Simulation summary

* BaMgAl3 [I-4m2]: DFT (PBEsol) cell volume per atom 24 Å3/atom
* zinc-blende MgSe [F-43m]: DD-r2SCANH computed VBM–CBM gap 4.5 eV [observed: band gap = 4.05 eV (zinc blende, 300 K)]
* RhPdAg4 [Pmmm, #47]: PBEsol+SOC magnetic moment 0.1 Bohr magnetons per atom
* In6N3PAs2 [P31m, #157]: r2SCAN meta-GGA computed VBM–CBM gap 0.0 eV